PBE0 run on InScY2N4 (I4/mmm), +2% equibiaxial strain in (110), other strain components zero finished: calculated band gap = 1.66 eV
PET-OMAD-S+D3(BJ) (machine-learned potential) run on AlInPAs (Pm), +3% [010] uniaxial strain finished: E(ε) − E(0) = 5.292 meV per atom, longitudinal stress in uniaxial tension (+) or compression (−) = 2.434 GPa
DFT-PBEsol run on BaNCTeCl (P21/m) (remark: doubtful) finished: hole conductivity effective mass (directional harmonic mean) = 1.608 m_e
DFT-r2SCAN run on Pd6GeBi (R-3m), -1.5% biaxial strain parallel to (0001) finished: perpendicular strain ε⊥ along the (0001) normal = 1.729 %